HfN in Fm-3m, yttrium impurity atoms dissolved, chemical potentials bounded by the elemental phases or spontaneous vacancy formation, competing compounds not considered by r2SCAN (remark: this method missed its lab check) -> equilibrium activation energy of diffusion by Hf vacancies, from its most stable site (Hf-rich) 5.53 eV, equilibrium activation energy of diffusion by Hf vacancies, from its most stable site (N-rich) 4.64 eV